Simulation summary

CsKAuAs (Ama2) / DFT (PBEsol) / V/N: 32 Å3/atom
RhNi$_2$Mg$_3$ (P4/mmm) / hybrid DFT (HSE06) / V/N: 14 Å3/atom
CaCo2Ge2 (I4/mmm), on the lattice of BaCo2Ge2 / DFT (PBEsol) (remark: without LO-TO splitting) / highest-frequency Γ mode without LO–TO splitting: 278 cm⁻¹
TaNb$_2$HfC$_4$ (P3m1) / BEEF-vdW / heat of formation: -0.2 eV atom⁻¹